According to r2SCAN, cubic scandium trialuminide (Pm3̄m, cubic) (L12 structure, in compression along [110], other stresses relaxed) (remark: past the first instability in r2SCAN) has a [001] lateral strain at a longitudinal compressive strain of 18% of 3.3 %, a [001] lateral strain at a longitudinal compressive strain of 20% of 4.0 %, a [001] lateral strain at a longitudinal compressive strain of 22% of 4.9 %, a [001] lateral strain at a longitudinal compressive strain of 24% of 5.5 %, a [001] lateral strain at a longitudinal compressive strain of 26% of 5.9 % and a [001] lateral strain at a longitudinal compressive strain of 28% of 6.8 %.